Formula, Symmetry, Functional, Theoretical E_gap [eV]
ordered Cd0.25Mg0.25Hg0.5S0.25Te0.75, Pm, HSE06, 0.74